First-principles data

Crystal, Symmetry, System, Theory, Result
La2IrAs, Fm-3m, -, optB86b-vdW, formation energy per atom -0.87 eV/atom
Y4PtAg3, Im-3m, "wavelength: 633, thickness: 10", "PBEsol, from the optical spectrum", intraband plasma frequency 4.92 eV
Zr₃InN, "Pm-3m, #221", -, PBEsol, formation energy per atom -0.97 eV/atom
zircon-type TaBO₄, -, -, "HSE06, of the electrons alone, at long wavelengths", refractive index n 2.113; Δn 0.021